Computed values

Task: estimate the r2SCAN+rVV10 result for HfCl₄/RuAl(110), clean surface (associative (non-dissociative) adsorption at 1.00 nm⁻²) (remark: at best metastable, as a reacted form is lower in r2SCAN+rVV10).
Answer: shortest adsorbate–surface Hf–Al distance 2.57 Å, shortest adsorbate–surface Cl–Ru distance 2.50 Å and largest Hf-Cl bond length change, adsorbed minus free molecule 0.162 Å